First-principles data

Compound, Symmetry, System, Functional, Remark, Result
1L WSe2, -, "etch step O3(g) → O (on 1 Se) + O2 (near the surface, with no covalent bond to it) (O3 breaking its O-O bond), 1.51 nm² cell", RPBE//r2SCAN+rVV10, not checked against measurements; its electronic state is in doubt, reaction energy (from the separated reactants to the product) -0.79 eV
HfSiO4, I41/amd, "pair made of a substitutional La impurity at the Hf site and a substitutional La impurity at the Hf site, charge 0, spin 1, about C1 symmetry", PBEsol on HSE06 geometries, the defect's images may have set the spin's place, net spin on all the Hf atoms -0.02 electrons; net spin on all the La atoms 0.04 electrons; net spin on all the O atoms 2.00 electrons; net spin on all the Si atoms -0.02 electrons